formula; symmetry; case; functional; remark; result; expt.
F₅Rb₂Y; Pnma; temperature: 300; Boltzmann equation in the hybrid HSE06; -; "mean lattice thermal conductivity at 300 K by the Boltzmann equation in HSE06 0.84 W/(m K); lattice thermal conductivity in its worst direction at 300 K by the Boltzmann equation in HSE06 0.62 W/(m K); ratio of the best direction's lattice thermal conductivity to the worst's at 300 K by the Boltzmann equation in HSE06 1.94; mean width of the phonons, as a share of their frequency, in HSE06 at 300 K 7.1 %; share of the lattice thermal conductivity that is tunnelling between modes in HSE06 at 300 K 40 %"; -
MgSi10C10; P3m1; temperature: 300; Boltzmann equation in the hybrid HSE06; -; "mean lattice thermal conductivity at 300 K by the Boltzmann equation in HSE06 115.75 W/(m K); lattice thermal conductivity in its worst direction at 300 K by the Boltzmann equation in HSE06 49.34 W/(m K); ratio of the best direction's lattice thermal conductivity to the worst's at 300 K by the Boltzmann equation in HSE06 3.02; mean width of the phonons, as a share of their frequency, at 300 K by the Boltzmann equation in HSE06 0.21 %; share of the lattice thermal conductivity that is tunnelling between modes at 300 K by the Boltzmann equation in HSE06 0.22 %"; -
O₇Pr₂Pt₂; Fd3̄m; temperature: 300; Boltzmann equation in the hybrid HSE06; -; "mean lattice thermal conductivity at 300 K by the Boltzmann equation in HSE06 13.81 W/(m K); lattice thermal conductivity in its worst direction at 300 K by the Boltzmann equation in HSE06 13.81 W/(m K); ratio of the best direction's lattice thermal conductivity to the worst's at 300 K by the Boltzmann equation in HSE06 1.00; mean width of the phonons, as a share of their frequency, at 300 K by the Boltzmann equation in HSE06 1.50 %; share of the lattice thermal conductivity that is tunnelling between modes at 300 K by the Boltzmann equation in HSE06 4.00 %"; -
BaFe₂O₄; P2₁; temperature: 300; Boltzmann equation in the hybrid HSE06; without scattering by spins; "mean lattice thermal conductivity at 300 K by the Boltzmann equation in HSE06 1.24 W/(m K); lattice thermal conductivity in its worst direction at 300 K by the Boltzmann equation in HSE06 1.20 W/(m K); ratio of the best direction's lattice thermal conductivity to the worst's at 300 K by the Boltzmann equation in HSE06 1.09"; -
Sr2CeHfO6; P21/c; temperature: 300; Boltzmann equation in the hybrid HSE06; -; "mean lattice thermal conductivity at 300 K by the Boltzmann equation in HSE06 3.20 W/(m K); lattice thermal conductivity in its worst direction at 300 K by the Boltzmann equation in HSE06 3.08 W/(m K); ratio of the best direction's lattice thermal conductivity to the worst's at 300 K by the Boltzmann equation in HSE06 1.07; mean width of the phonons, as a share of their frequency, in HSE06 at 300 K 3.5 %; share of the lattice thermal conductivity that is tunnelling between modes at 300 K by the Boltzmann equation in HSE06 16.21 %"; -
O₃W; P6; temperature: 300; Boltzmann equation in the hybrid HSE06; -; "mean lattice thermal conductivity at 300 K by the Boltzmann equation in HSE06 5.92 W/(m K); lattice thermal conductivity in HSE06 at 300 K in the worst direction 3.75 W/(m K); ratio of the lattice thermal conductivity in HSE06 at 300 K in the best direction to that in the worst 2.7; mean width of the phonons, as a share of their frequency, in HSE06 at 300 K 1.8 %; share of the lattice thermal conductivity that is tunnelling between modes at 300 K by the Boltzmann equation in HSE06 9.09 %"; -
CuNaO₂; Cmcm; temperature: 300; Boltzmann equation in the hybrid HSE06; -; "mean lattice thermal conductivity at 300 K by the Boltzmann equation in HSE06 14.73 W/(m K); lattice thermal conductivity in HSE06 at 300 K in the worst direction 4.10 W/(m K); ratio of the lattice thermal conductivity in HSE06 at 300 K in the best direction to that in the worst 8.6; mean width of the phonons, as a share of their frequency, in HSE06 at 300 K 2.2 %; share of the lattice thermal conductivity that is tunnelling between modes at 300 K by the Boltzmann equation in HSE06 2.40 %"; -
rutile HfO₂; P4₂/mnm; temperature: 300; Boltzmann equation in the hybrid HSE06; -; "mean lattice thermal conductivity at 300 K by the Boltzmann equation in HSE06 27.78 W/(m K); lattice thermal conductivity in HSE06 at 300 K in the worst direction 23.5 W/(m K); ratio of the best direction's lattice thermal conductivity to the worst's at 300 K by the Boltzmann equation in HSE06 1.55; mean width of the phonons, as a share of their frequency, at 300 K by the Boltzmann equation in HSE06 1.36 %; share of the lattice thermal conductivity that is tunnelling between modes at 300 K by the Boltzmann equation in HSE06 0.76 %"; HfO2 (phase not stated): thermal conductivity 1.1 W/(m K) (298 K)